NaPd2H2 (sodium palladium hydride) (P-3m1) was studied in GGA-PBEsol, where its H s partial density of states at the Fermi level equals 0.039 per eV per atom of any kind.
Within r²SCAN, K3Mg4H12 (potassium magnesium hydride) (Im-3m) is found to have a H s partial density of states at the Fermi level of 0.256 per eV per atom of any kind.
HoRh2H2 (holmium rhodium hydride) (P6/mmm) was studied in r²SCAN, where its H s partial density of states at the Fermi level equals 0.016 per eV per atom of any kind.
Within r²SCAN, YMgRuH6 (yttrium magnesium ruthenium hydride) (F-43m) is found to have a H s partial density of states at the Fermi level of 0.041 per eV per atom of any kind.